Calculated properties

tetragonal Ti2VCN2 [I4/mmm, tetragonal] | r²SCAN | elastic stiffness constant C33 547.8 GPa | elastic stiffness constant C44 182.6 GPa | free-carrier plasma energy averaged over all directions 5.749 eV | unscreened plasma energy in the basal plane 6.789 eV | intraband plasma frequency ωp (E ∥ c) 2.642 eV | direction-averaged ρλ 8.439 10⁻¹⁶ Ω m²